The 99Ru Mössbauer spectrum of Yb2Ru2O7 [Fd-3m] was studied in r2SCAN, where its Ru isomer shift relative to Ru metal equals -0.21 mm/s, its ruthenium nuclear quadrupole coupling e²Qq equals -0.92 mm/s, its ruthenium electric field gradient (V_zz) equals -11.8 ×10²¹ V/m² and its ruthenium electric field gradient (EFG) asymmetry parameter equals 0.22. Within r2SCAN, recoil-free γ-ray resonance absorption by ruthenium-99 in chromium manganese ruthenium silicide CrMnRuSi [I-4m2] is found to have a Ru isomer shift relative to Ru metal of -0.22 mm/s, a ruthenium nuclear quadrupole coupling e²Qq of -0.19 mm/s, a ruthenium electric field gradient (V_zz) of -2.45 ×10²¹ V/m² and a ruthenium electric field gradient (EFG) asymmetry parameter of 0.00.